Al8GaIn3As12 (Cm) was studied in PBEsol+D3(BJ), where its mean electron effective mass equals 0.08 electron masses. Within BEEF-vdW, InMg2NaSe4 (I-42m) is found to have a mean electron effective mass of 0.22 electron masses. Co3RhAs4S4 (R3) was studied in r2SCAN, where its mean electron effective mass equals 3.11 electron masses. Within r2SCAN, HgZn2S2Se (R3m) is found to have a mean electron effective mass of 0.10 electron masses. RbBrF2 (R-3m) was studied in r2SCAN, where its mean electron effective mass equals 1.15 electron masses. ZnHg2CdS4 (C2) was studied in PBEsol, where its mean electron effective mass equals 0.05 electron masses. Within MGGAC, B4As3P (P-43m) is found to have a mean electron effective mass of 0.30 electron masses. berndtite (SnS2) (P-3m1) was studied in r2SCAN+rVV10, where its mean electron effective mass equals 0.43 electron masses. BiTl4Na4Cs4Sb3 (R3m) was studied in PBEsol (remark: doubtful: the result may have an error that comes from the set-up or the analysis), where its mean electron effective mass equals 0.38 electron masses. Within r2SCAN+D3(BJ), a 2D form of Bi2Sb4SeTe8 (C2/m) (2 layers) is found to have a mean electron effective mass of 0.11 electron masses. InNa4Br5 (I4/m) was studied in HSE06, where its mean electron effective mass equals 0.43 electron masses. Within TASK, ZrGeO4 (P4/nbm) is found to have a mean electron effective mass of 1.24 electron masses.